Rh(NO2)3 (space group P63) by r2SCAN -> E_form -0.4 eV per atom